First-principles data

Calculations on Cr4TiSe8 in P-3m1 with PBEsol yield a formation energy per atom of -0.6 eV per atom.
Calculations on La2Ti2O7 in P21, No. 4 with PBEsol yield a formation energy per atom of -3.4 eV per atom.
Calculations on Pb2CdSeTe2 in I4/mmm, No. 139 with PBEsol yield a formation energy per atom of -0.3 eV per atom.
With HSE06, we obtain for HgAlBSnO6 in R3, No. 146 (remark: doubtful: it includes the strain energy of another functional's geometry) a formation energy per atom of -1.8 eV per atom.